Relaxed structures from a DFT study of interstitial H near the interface of Si3N4 on Si(111)

They can include metastable forms and reference structures, such as a clean host or a free molecule. Learned potentials proposed many of the starting structures, and made any amorphous part.

A periodic cell (H51N166Si344, charge +1), relaxed in HSE06:
561
Lattice="11.5491 13.3358 0 -11.5491 13.3358 0 -0.9832 0.6514 26.3475" pbc="T T T"
Si -4.112 6.489 0.442
Si -0.396 6.637 0.427
Si -4.109 19.838 0.448
Si 1.618 3.375 0.49
Si 1.617 16.73 0.491
Si -0.4 20.021 0.459
Si 3.619 6.913 0.559
Si 1.798 10.173 0.634
Si 3.615 20.258 0.56
Si 1.784 23.518 0.647
Si -5.862 10.203 0.71
Si 5.696 10.204 0.709
Si 11.229 13.645 0.723
Si -0.319 13.661 0.726
Si -6.261 16.931 0.699
Si 5.286 16.931 0.697
Si -8.054 13.52 0.77
Si 3.497 13.523 0.769
Si -2.233 10.228 0.928
Si -2.224 23.57 0.923
Si -2.201 3.373 0.991
Si -2.2 16.726 0.995
Si -0.234 8.957 1.096
Si -4.056 13.514 1.147
Si 7.493 13.517 1.143
Si 1.657 5.671 1.176
Si 1.648 19.027 1.182
Si -0.228 22.335 1.251
Si -4.074 8.84 1.38
Si 7.482 8.848 1.387
Si -7.863 9.1 1.448
Si 3.695 9.093 1.44
Si -9.969 12.395 1.49
Si -6.077 12.4 1.547
Si 1.573 12.394 1.477
Si 5.471 12.401 1.545
Si -6.094 19.095 1.521
Si 5.448 19.095 1.519
Si -2.217 5.653 1.581
Si -8.052 15.717 1.567
Si 3.491 15.723 1.566
Si -4.279 15.812 1.605
Si 7.265 15.808 1.603
Si -2.214 19.005 1.591
Si -0.218 2.406 1.713
Si -0.217 15.758 1.714
Si -2.097 12.421 1.793
Si 9.438 12.42 1.794
Si -0.224 8.665 3.541
Si 1.679 5.657 3.657
Si 1.675 19.041 3.664
Si -0.22 22.357 3.709
Si -4.098 8.989 3.778
Si 7.452 8.988 3.788
Si -7.908 9.062 3.809
Si 3.642 9.066 3.799
Si 1.701 12.473 3.845
Si -2.204 5.671 3.92
Si -9.916 12.398 3.861
Si -6.064 12.416 3.887
Si 5.491 12.413 3.885
Si -7.989 15.72 3.911
Si 7.388 15.746 3.94
Si -4.181 15.795 3.941
Si 3.579 15.759 3.91
Si -6.04 19.101 3.884
Si -2.195 19.065 3.928
Si 5.521 19.098 3.882
Si -0.241 2.374 4.021
H -0.302 10.218 4.009
Si -0.24 15.748 4.022
Si 9.431 12.393 4.075
Si -2.191 12.486 4.072
Si 1.741 7.867 4.545
Si 1.698 21.252 4.535
Si 3.583 4.613 4.636
Si -2.185 7.902 4.625
Si -7.974 11.277 4.613
Si -4.133 11.251 4.613
Si 3.585 11.275 4.624
Si 7.428 11.252 4.599
Si 3.576 17.983 4.635
Si -2.144 21.299 4.621
Si -0.227 4.619 4.655
Si -6.018 7.967 4.677
Si 5.527 7.969 4.678
Si -9.873 14.592 4.746
Si -6.058 14.63 4.714
Si 5.487 14.626 4.712
Si 9.335 14.639 4.749
Si 7.407 17.948 4.715
Si -4.133 17.993 4.717
Si -0.226 17.99 4.655
Si -0.211 24.548 4.685
Si -0.208 11.607 4.845
Si -2.233 14.719 4.759
Si 1.69 14.656 4.755
Si 1.688 7.908 6.94
Si 1.695 21.254 6.929
Si -0.255 4.605 7.021
Si -2.16 7.941 6.991
Si -6.031 7.965 7.03
Si 5.515 7.965 7.03
Si -7.96 11.281 6.956
Si -4.145 11.292 6.984
Si 3.599 11.289 6.965
Si 7.415 11.284 6.973
Si -7.962 17.941 7.023
Si 3.592 17.95 7.022
Si -0.255 17.958 7.021
Si -2.169 21.286 6.985
Si -0.233 24.611 7.024
Si -4.104 4.62 7.058
Si -0.234 11.294 7.132
Si -9.871 14.611 7.091
Si -6.041 14.633 7.062
Si -2.219 14.64 7.106
Si 1.686 14.627 7.1
Si 5.516 14.633 7.061
Si 9.339 14.621 7.096
Si -4.11 17.966 7.06
Si 1.71 10.144 7.727
Si -2.214 10.177 7.719
Si -2.195 23.518 7.714
Si 1.69 23.485 7.721
Si -4.111 6.847 7.791
Si -0.232 6.821 7.766
Si 3.609 6.815 7.804
Si -6.054 10.192 7.805
Si 5.505 10.193 7.805
Si -11.81 13.517 7.844
Si -7.939 13.476 7.803
Si 3.615 13.483 7.807
Si -4.11 20.189 7.795
Si -0.232 20.174 7.762
Si 3.606 20.157 7.804
Si -2.189 3.5 7.868
Si 1.658 3.513 7.854
Si -4.145 13.502 7.874
Si 7.409 13.493 7.869
Si -0.262 13.562 7.876
Si -6.017 16.857 7.866
Si -2.189 16.855 7.874
Si 1.658 16.866 7.858
Si 5.532 16.857 7.865
Si -2.202 10.181 10.044
Si -2.2 23.521 10.036
Si 1.687 23.519 10.043
Si -4.133 6.832 10.141
Si -0.233 6.817 10.113
Si 1.689 10.18 10.051
Si -7.921 13.468 10.135
Si 3.63 13.47 10.139
Si -4.135 20.173 10.143
Si -0.234 20.16 10.109
Si -2.203 3.478 10.245
Si 1.644 3.521 10.231
Si 3.623 6.788 10.174
Si -6.056 10.194 10.168
Si 5.495 10.194 10.168
Si -11.805 13.554 10.214
Si -0.257 13.569 10.242
Si 1.646 16.865 10.235
Si 3.625 20.128 10.173
Si -4.152 13.49 10.267
Si 7.4 13.487 10.262
Si -2.205 16.823 10.251
Si -5.983 16.852 10.252
Si 5.567 16.852 10.25
Si -0.254 9.078 10.717
Si -0.254 22.419 10.717
Si -7.992 9.03 10.84
Si 3.562 9.027 10.842
Si -4.107 9.068 10.841
Si -7.938 15.699 10.837
Si 3.611 15.703 10.837
Si -4.103 22.407 10.841
Si -2.194 5.739 10.872
Si -9.857 12.398 10.879
Si -2.178 12.373 10.887
Si 1.694 12.4 10.881
Si 9.374 12.372 10.885
Si -2.193 19.084 10.874
Si 1.684 5.756 11.015
Si 1.683 19.1 11.016
Si -0.277 2.443 11.125
Si -6.077 12.368 11.117
Si 5.474 12.367 11.117
Si -0.278 15.796 11.137
Si -5.999 19.066 11.111
Si 5.549 19.066 11.109
Si -4.103 15.691 11.168
Si 7.446 15.687 11.165
Si -0.288 9.083 13.005
Si -0.287 22.421 13.004
Si -7.945 15.695 13.134
Si 3.604 15.696 13.134
Si -2.198 5.804 13.19
Si 3.468 9.049 13.155
Si -4.158 9.085 13.159
Si -2.174 12.348 13.21
Si 9.376 12.348 13.207
Si -9.883 12.456 13.215
Si 1.666 12.456 13.217
Si -2.198 19.144 13.193
Si -4.158 22.422 13.159
Si 3.468 22.386 13.153
Si 1.771 5.808 13.404
Si 1.771 19.147 13.404
Si -0.299 2.573 13.562
Si -6.154 12.326 13.553
Si 5.396 12.325 13.553
Si -4.082 15.645 13.644
Si 7.467 15.643 13.641
Si -0.3 15.915 13.571
Si -5.956 19.076 13.557
Si 5.593 19.076 13.555
Si -2.191 8.045 13.875
Si -0.204 11.257 13.889
Si -2.19 21.385 13.878
Si -0.203 24.594 13.89
Si -6.121 8.097 14.001
Si 5.43 8.097 14.002
Si -4.105 11.253 14.015
Si 7.445 11.254 14.015
Si -9.88 14.707 14.033
Si 1.668 14.709 14.032
Si 1.521 8.066 14.075
Si -7.904 17.821 14.092
Si 3.643 17.823 14.09
Si 1.521 21.405 14.075
Si -0.257 5.035 14.204
Si -8.164 11.126 14.175
Si 3.386 11.125 14.176
Si -0.257 18.376 14.208
Si -3.917 4.654 14.336
Si -2.018 14.403 14.3
Si 9.531 14.402 14.298
Si -6.228 14.557 14.342
Si 5.32 14.557 14.34
Si -3.915 17.992 14.339
H -3.921 11.057 15.485
H 7.628 11.059 15.485
N -1.878 8.219 15.592
N -6.165 8.71 15.619
N 5.383 8.708 15.621
N 0.144 11.225 15.625
N -1.877 21.558 15.594
N 0.147 24.562 15.626
N -9.583 14.787 15.738
N 1.965 14.786 15.737
N -8.011 17.217 15.693
N 3.537 17.218 15.691
N -0.552 5.872 15.814
N 1.028 8.434 15.792
N -8.551 10.456 15.813
N 2.997 10.454 15.813
H -4.439 15.467 15.801
H 7.106 15.467 15.798
N -0.551 19.21 15.817
N 1.029 21.772 15.793
N -1.71 13.579 15.856
N 9.839 13.579 15.855
N -3.457 4.797 16.027
H -2.186 9.111 15.964
N -3.454 18.133 16.031
H -2.185 22.45 15.967
N -6.759 14.575 16.069
N 4.787 14.575 16.067
H -5.405 8.377 16.206
H 6.143 8.376 16.208
Si -0.431 7.615 16.309
Si 1.324 10.108 16.319
Si -8.198 15.58 16.311
Si 3.349 15.581 16.309
Si -0.429 20.955 16.311
Si 1.325 23.446 16.32
H -10.013 14.123 16.385
H 1.536 14.123 16.384
Si -1.837 5.008 16.636
Si -7.248 9.577 16.629
Si 4.299 9.575 16.629
Si -1.834 18.346 16.64
H -0.294 3.19 16.673
Si -0.588 12.396 16.662
H -0.29 16.529 16.68
Si -0.587 25.732 16.663
N -4.376 15.571 16.811
N 7.17 15.572 16.808
N -1.268 3.392 16.853
N -1.265 16.73 16.858
Si -2.787 13.364 17.201
Si 8.76 13.361 17.197
N -4.507 13.01 17.276
N 7.04 13.009 17.273
Si -4.435 17.267 17.261
Si 7.111 17.267 17.257
Si -7.511 17.726 17.282
Si 4.035 17.727 17.281
Si -5.599 14.487 17.38
Si 5.948 14.486 17.377
H 3.237 7.625 17.514
H -3.367 7.894 17.535
N -5.907 17.938 17.506
N 5.64 17.939 17.505
H 3.238 20.964 17.514
H -3.364 21.229 17.536
H -8.031 12.422 17.579
H 3.516 12.422 17.58
H 2.012 5.434 17.673
N -6.328 10.571 17.683
N 5.218 10.569 17.684
N -1.883 11.91 17.668
N -10.902 13.054 17.732
N 0.648 13.053 17.73
H 2.009 18.772 17.671
N -1.884 25.244 17.664
N 3.663 8.505 17.793
N 3.666 21.842 17.792
N -8.281 16.209 17.892
N 3.265 16.21 17.89
N 2.951 5.528 18.04
N -0.708 8.158 18.041
N 0.99 10.401 18.02
Si -4.935 11.504 18.044
Si 6.612 11.503 18.043
N 2.948 18.865 18.039
N -0.706 21.495 18.043
N 0.993 23.738 18.02
N -1.983 5.817 18.15
H -11.249 13.881 18.21
H 0.301 13.881 18.208
N -1.982 19.154 18.154
Si -1.903 2.711 18.281
Si -1.9 16.049 18.287
Si -2.276 7.443 18.39
N -2.158 14.375 18.436
N 9.387 14.373 18.431
Si -2.274 20.78 18.393
N -3.697 10.362 18.534
N 7.85 10.361 18.531
N -8.328 12.154 18.511
N 3.218 12.152 18.511
N -3.37 3.611 18.637
N -3.368 16.947 18.641
Si -9.994 11.935 18.71
Si 1.553 11.934 18.708
H -1.501 5.376 18.923
H -1.498 18.714 18.927
Si 0.087 9.338 19.036
N -6.41 14.766 19.018
N 5.134 14.766 19.015
Si 0.089 22.676 19.037
H 0.15 3.513 19.15
Si -2.305 11.215 19.14
Si -2.306 24.55 19.137
Si -7.096 11.155 19.18
Si 4.451 11.153 19.18
H 0.15 16.855 19.157
Si -7.108 8.382 19.301
Si 4.44 8.381 19.301
N -0.593 2.886 19.424
N -5.417 8.115 19.377
N -0.592 16.226 19.431
N -5.419 21.448 19.375
N -5.66 12.062 19.489
N 5.886 12.061 19.487
H -4.213 14.415 19.545
H 7.333 14.418 19.542
Si -7.776 15.891 19.453
Si 3.769 15.892 19.451
Si 3.088 5.575 19.749
Si -4.199 9.253 19.68
Si 3.086 18.913 19.747
Si -4.202 22.588 19.677
Si -2.854 14.003 19.945
Si 8.691 14.001 19.939
H -9.898 15.071 19.926
H 1.644 15.08 19.924
N -3.071 7.778 19.991
N -1.204 10.153 20.006
N -3.072 21.116 19.992
N -1.202 23.492 20.004
N 3.712 20.462 20.15
Si -3.755 4.171 20.17
N 3.711 7.126 20.152
Si -5.961 13.58 20.172
Si 5.582 13.58 20.168
Si -3.752 17.509 20.175
N -4.934 5.412 20.294
N -7.421 9.812 20.267
N 4.123 9.811 20.267
N -2.95 12.327 20.319
N 8.593 12.326 20.312
N -7.476 17.495 20.274
N 4.071 17.495 20.27
N -4.933 18.748 20.296
N 1.183 8.996 20.351
N -10.036 11.963 20.444
N 1.507 11.961 20.443
N 1.186 22.335 20.351
N 1.535 6.102 20.536
Si -4.713 7.013 20.471
N -9.095 15.316 20.498
N 2.449 15.316 20.497
N 1.535 19.441 20.537
Si -4.714 20.349 20.472
Si 2.204 7.685 20.829
H -2.462 7.878 20.807
Si 2.207 21.024 20.829
H -2.466 21.221 20.811
N -2.26 4.513 20.929
N -2.259 17.855 20.935
Si -1.171 3.15 20.994
Si -1.17 16.491 21.002
N -4.335 9.932 21.22
N 7.205 9.932 21.214
N 9.176 15.147 21.152
N -2.371 15.151 21.157
N -4.77 16.57 21.231
N 6.777 16.569 21.226
Si -6.034 17.747 21.224
Si 5.513 17.745 21.219
N -7.17 12.958 21.27
N 4.372 12.956 21.265
Si 1.363 10.481 21.366
Si 1.365 23.819 21.369
Si -8.775 12.508 21.618
Si 2.769 12.509 21.616
N -4.968 13.986 21.569
N 6.574 13.986 21.564
Si -3.803 11.547 21.714
Si 7.742 11.545 21.708
N 0.331 3.909 21.784
Si -1.337 10.098 21.781
N 0.334 17.249 21.786
Si -1.335 23.437 21.78
Si 0.663 5.568 21.895
Si 0.667 18.909 21.901
Si -7.78 9.646 22.032
Si 3.766 9.645 22.032
Si -3.93 15.296 21.971
Si 7.615 15.293 21.966
N -5.009 7.352 22.145
N -5.013 20.688 22.145
Si -9.46 15.293 22.209
Si 2.084 15.295 22.208
N -8.805 10.933 22.336
N 2.739 10.933 22.335
N 2.716 8.261 22.379
N 2.725 21.597 22.377
Si -2.113 5.028 22.517
N -0.841 6.206 22.506
Si -4.941 8.974 22.545
N 0.148 10.429 22.515
Si -2.111 18.372 22.523
N -0.835 19.542 22.523
Si -4.945 22.31 22.542
N 0.15 23.77 22.516
N -2.423 11.166 22.607
Si -6.052 13.138 22.572
Si 5.493 13.136 22.567
N -2.427 24.501 22.597
N -1.937 8.697 22.763
N -9.112 13.675 22.771
N 2.431 13.676 22.769
N -1.936 22.033 22.755
N -6.348 18.317 22.873
N 5.195 18.315 22.868
N -5.011 11.889 23.005
N 6.533 11.888 23
H 2.589 5.472 23.123
N -6.465 9.55 23.062
N 5.079 9.548 23.061
H 2.603 18.82 23.111
N -10.935 15.257 23.189
N 0.612 15.262 23.192
N -3.491 5.491 23.311
N 1.672 5.881 23.286
N -8.205 16.027 23.255
N 3.341 16.027 23.253
N -3.482 18.845 23.322
N 1.684 19.219 23.285
N -1.591 3.613 23.408
Si -5.084 6.104 23.38
N -1.591 16.951 23.407
Si -5.08 19.445 23.386
Si 0.105 3.522 23.487
Si 0.105 16.865 23.488
Si -1.067 7.465 23.64
Si -1.065 20.812 23.649
N -3.73 15.242 23.67
N 7.817 15.236 23.664
Si 1.965 7.539 23.772
Si -2.643 9.92 23.789
Si 1.97 20.879 23.772
Si -2.644 23.257 23.784
N -6.574 13.906 24.017
N 4.97 13.904 24.012
Si -8.239 14.412 24.029
Si 3.306 14.412 24.026
Si -7.142 17.186 24.004
Si 4.405 17.184 24.001
N 0.416 8.204 24.142
N -4.259 9.532 24.083
Si -5.6 10.654 24.066
Si 5.947 10.653 24.063
N 0.424 21.544 24.136
N -4.262 22.869 24.075
Si 0.191 9.939 24.168
Si 0.186 23.279 24.172
Si -2.417 2.66 24.582
Si -5.182 14.864 24.562
Si 6.364 14.859 24.557
Si -2.418 16.01 24.587
N -1.376 10.183 24.922
H 2.028 11.195 24.938
Si -10.949 15.045 24.895
Si 0.601 15.056 24.898
N -5.939 16.319 24.886
N 5.608 16.315 24.881
N -1.381 23.5 24.907
Si -3.193 5.678 24.989
H 3.891 7.984 24.955
H -9.532 11.198 24.955
Si -3.186 19.039 25.001
H 3.895 21.324 24.959
N -4.806 6.44 25.146
N -1.861 6.84 25.11
N -1.86 20.209 25.131
N 0.64 3.485 25.161
N 2.959 7.644 25.167
H -1.409 11.146 25.239
H 4.949 12.25 25.212
H -6.594 12.251 25.217
N 0.64 16.829 25.163
H -5.253 16.995 25.218
H 6.294 16.988 25.217
N -4.806 19.786 25.152
N 2.963 20.984 25.168
N -1.186 1.467 25.348
N 1.14 10.828 25.252
H -8.161 18.906 25.319
H 3.388 18.906 25.317
N 1.128 24.164 25.263
H -1.419 24.43 25.303
N 5.068 11.25 25.377
N -6.476 11.251 25.381
N -9.377 14.327 25.384
N 2.169 14.331 25.385
N -1.186 14.812 25.354
N -7.662 18.028 25.392
N 3.889 18.028 25.39
N -3.007 4.021 25.593
H -3.88 13.323 25.604
H 7.665 13.315 25.603
N -3.001 17.374 25.597
H -3.408 11.294 25.847
H 8.144 11.271 25.834
N -4.465 14.103 25.868
N 7.077 14.096 25.861
